{"compound": "C at the asymmetric 61.9° grain boundary (1 -5 5)/(-7 -1 1) (Σ17) in bcc Mo", "system": "lowest arrangement found, 1.41 solute atoms per nm²", "method": "r²SCAN", "remark": "not checked against measurements", "segregation energy per solute, mean, from its most favourable site in bulk Mo (negative if bound) [eV]": -2.41}